Calculated properties

AgCNTe (space group Pnnm) by r²SCAN -> density 4.215 g/cm³, mean distance to the nearest neighbour 1.650 Å, lattice constant a 7.672 Å, lattice constant b 11.53 Å, lattice constant c 4.658 Å, mean distance from the Te site to its first shell of neighbours 2.035 Å
In5AlP5Bi (space group P3m1) by r²SCAN -> density 5.016 g/cm³, mean distance to the nearest neighbour 2.539 Å, lattice constant a 4.203 Å, lattice constant c 20.88 Å, mean distance from the Bi site to its 4 nearest neighbours 2.819 Å
NbMnRuGa (space group F-43m), -3% biaxial strain in the (001) plane by PBEsol -> density 9.857 g/cm³, mean distance to the nearest neighbour 2.596 Å, shortest distance from Nb to its first shell of neighbours 2.596 Å, longest distance from Nb to its first shell of neighbours 2.596 Å, strain normal to the (001) plane 3.801 %
Co8NiIr (space group P3m1) by PBEsol -> density 10.98 g/cm³, mean distance to the nearest neighbour 2.429 Å, lattice constant a 2.519 Å, lattice constant c 19.88 Å, mean distance from the Ir site to its 12 nearest neighbours 2.555 Å
Sn4Pb2S3Te3 (space group P3m1) by r²SCAN -> density 6.540 g/cm³, mean distance to the nearest neighbour 3.035 Å, lattice constant a 4.348 Å, lattice constant c 21.22 Å, mean distance from the Pb site to its 6 nearest neighbours 3.122 Å
V6MnCo (space group Amm2) by r²SCAN -> density 7.117 g/cm³, mean distance to the nearest neighbour 2.505 Å, lattice constant a 5.803 Å, lattice constant b 5.805 Å, lattice constant c 17.43 Å
Zn2AlNSe2 (space group Cmc2_1) by PBEsol -> density 5.162 g/cm³, mean distance to the nearest neighbour 2.103 Å, lattice constant a 11.28 Å, lattice constant b 6.386 Å, lattice constant c 5.893 Å, mean distance from the Se site to its 4 nearest neighbours 2.466 Å
Ru6In5Sn (space group Cmmm) by r²SCAN -> density 10.91 g/cm³, mean distance to the nearest neighbour 2.755 Å, lattice constant a 4.532 Å, lattice constant b 13.60 Å, lattice constant c 6.414 Å, mean distance from the In site to its first shell of neighbours 2.878 Å
C12Cl8N4S2 (space group C2/m) by r2SCAN+D3(BJ) -> density 2.094 g/cm³, mean distance to the nearest neighbour 1.493 Å, lattice constant a 9.965 Å, lattice constant b 6.614 Å, lattice constant c 13.19 Å, β of the conventional cell 91.48 °
LiBSe2 (space group I-42d) by PBEsol -> density 4.181 g/cm³, mean distance to the nearest neighbour 2.184 Å, lattice constant a 5.683 Å, lattice constant c 8.642 Å
HfZrNiCo (space group F-43m) by r²SCAN (remark: doubtful: a missing or small moment may come from starting with too little spin, or none) -> density 10.18 g/cm³, mean distance to the nearest neighbour 2.737 Å, lattice constant a 6.322 Å, mean distance from the Ni site to its 8 nearest neighbours 2.737 Å
In3BAs4 (space group Amm2) by r²SCAN -> density 5.543 g/cm³, mean distance to the nearest neighbour 2.370 Å, lattice constant a 4.095 Å, lattice constant b 8.189 Å, lattice constant c 11.70 Å, mean distance from the As site to its first shell of neighbours 2.402 Å
Pb3Zn3SeTe5 (space group Cm) by PBEsol -> density 6.885 g/cm³, mean distance to the nearest neighbour 2.682 Å, lattice constant a 18.45 Å, lattice constant b 4.331 Å, lattice constant c 9.583 Å, β of the conventional cell 104.8 °
CrNiAl2 (space group P4/mmm) by r²SCAN -> density 5.360 g/cm³, mean distance to the nearest neighbour 2.526 Å, lattice constant a 2.934 Å, lattice constant c 5.927 Å, mean distance from the Cr site to its 8 nearest neighbours 2.598 Å
Ti2NbHfSi4 (space group Pmmm) by r²SCAN -> density 6.402 g/cm³, mean distance to the nearest neighbour 2.618 Å, lattice constant a 3.647 Å, lattice constant b 4.495 Å, lattice constant c 7.588 Å, mean distance from the Hf site to its 12 nearest neighbours 2.838 Å
AlB2 (space group P6/mmm), +1% axial strain in the [11-20] direction by r²SCAN -> density 3.154 g/cm³, mean distance to the nearest neighbour 1.944 Å, longest distance from Al to its first shell of neighbours 2.388 Å; vs lab value: unstrained AlB2 (P6/mmm): density 3.16 g/cm³